Calculated properties

With rVV10, we obtain for a sheet of Cu2SnBr6 (R-3) (1 layer) an ionization energy of 6.04 eV.
Calculations on a neutral Fe-on-Zn antisite in TiFe4Zn (F-43m) (24-atom cell) with r2SCAN (remark: doubtful) yield a mean outward shift of the defect site's first shell of neighbours of -0.014 Å and a largest shift of a host atom of 0.020 Å.
Calculations on rhombohedral BaBiO3 with HSE06 yield a computed smallest direct gap of 1.839 eV.
Calculations on a (111)-oriented surface of In3Sn (Pm-3m, No. 221) (13.6 Å thick film) with HISS (remark: doubtful) yield a density of states within about 0.2 eV of the Fermi level of 0.487 states/eV per atom.
With PBEsol, we obtain for a (100)-oriented surface of TaCo2Ni (I-4m2, No. 119) (3.6 Å thick film) a work function of 4.36 eV.
With r2SCAN, we obtain for the (100) surface of Pt2NiZn (I4/mmm) (5.8 Å film) a work function of 5.07 eV.
With r²SCAN+D3(BJ), we obtain for Hf6PtIn2 (P-62m, No. 189) a density of states within about 0.4 eV of the Fermi level of 0.827 states/eV per atom.
Calculations on Co substituting for Al (11-fold site) in IrAl3 (P63/mmc) (4.17% Co) with r2SCAN yield a lattice constant a of 4.236 Å, a lattice constant c of 7.798 Å, a mean distance from the doped site to its 11 nearest neighbours of 2.635 Å and a change in volume per atom of -0.930 %.
With HISS+SOC, we obtain for a (010)-oriented surface of HfSnGe2O8 (Cmmm, No. 65) (9.9 Å thick film) a computed band gap of 4.19 eV.
With rMS-RPBEl, we obtain for CaAgAsO4 (I-4, No. 82) (remark: doubtful: it includes the strain energy of another functional's geometry) a formation energy of -1.46 eV/atom.
With rev-vdW-DF2, we obtain for SbAs3Se8 (Cm) a volume of 25.2 Å³/atom.
Calculations on the neutral oxygen interstitial in Ag3GaBi3S8 (R-3m, No. 166) (cell size N_atoms = 30) with r²SCAN+D3(BJ)-ATM yield a density of states within about 0.4 eV of the Fermi level of 0.264 states/eV per atom.
Calculations on LaRh2Pt3 (Cmmm, No. 65) with HSE12s yield a volume of 17.9 Å³/atom.
Calculations on a neutral vacancy on the nitrogen sublattice (site 2 of 3) in HfTi7N4 (Imm2, No. 44) (cell size N_atoms = 36) with r2SCAN yield a density of states within about 0.4 eV of the Fermi level of 0.527 states/eV per atom.
With r2SCAN, we obtain for a neutral vacancy on the hafnium sublattice in HfZr2NbN4 (I-4m2, No. 119) (cell size N_atoms = 32) (remark: doubtful) a density of states within about 0.4 eV of the Fermi level of 0.308 states/eV per atom.
With r²SCAN+rVV10, we obtain for lead on the bismuth site (site 1 of 2) in CaBi2RuO6 (R3, No. 146) (1 of 6 replaced) (remark: doubtful: it includes the strain energy of another functional's geometry) a substitution energy of -0.45 eV.
With HSE06, we obtain for PtNi3 (R-3m) a net magnetic moment of 0.68 μB/atom. Experiment gives Ni0.75Pt0.25 (alloy) a saturation moment per atom of 0.44 μB.
Calculations on a neutral vacancy on the oxygen sublattice (site 3 of 3) in K6Fe2O5 (Cm, No. 8) (cell size N_atoms = 26) with HSE06 yield a computed widest gap near the Fermi level of 1.122 eV, a computed gap between filled and empty levels of 0.904 eV, a net spin moment of the cell of 0.000 μB and a largest spin moment on one atom of 3.401 μB.
Calculations on a (11-20)-oriented surface of MnFe2Co (P-6m2, No. 187) (6.1 Å thick film) with vdW-DF-C09 (remark: doubtful) yield a work function of 3.97 eV.
With LDA, we obtain for the (100) surface of HfTi2C (Cmmm) (6.9 Å film) a work function of 4.28 eV.
Calculations on a (11-20)-oriented surface of MnRh3Ga2 (P-3m1, No. 164) (8.5 Å thick film) with r2SCAN (remark: doubtful: it includes the strain energy of another functional's geometry) yield a surface energy of 1.84 J/m2.
Calculations on the (11-20) surface of CsRbAuCl (R3m) (9.6 Å film) with r2SCAN yield an electron affinity of 1.48 eV.
Calculations on a neutral vacancy on the molybdenum sublattice in Zr3MoRh2 (P4/mmm, No. 123) (cell size N_atoms = 24) with SCAN yield a density of states within about 0.4 eV of the Fermi level of 0.700 states/eV per atom.
Calculations on Ge2Si (P-3m1, No. 164) with HSE06 yield a computed band gap of 0.94 eV.